Crystal & Space group & Functional & Calculated band gap [eV] \\
\hline
ZrGeO4 & Cmmm & vdW-DF-cx & 1.25 \\